Q: What does PET-OMat-S (machine-learned potential) give for NaBa2Fe2N3 [C2/c]?
A: The energy of formation is -0.4 eV per atom.

Q: What does SevenNet-l3i5 (machine-learned potential) give for tetragonal Pd2FeTi [I4/mmm]?
A: The energy of formation is -0.4 eV per atom.

Task: estimate the SevenNet-l3i5 (machine-learned potential) result for TaAu [P4/mmm].
Answer: energy of formation 0.0 eV per atom

Q: What does HSE give for orthorhombic Nb2SbO7F [Cmmm]?
A: The energy of formation is -2.4 eV per atom.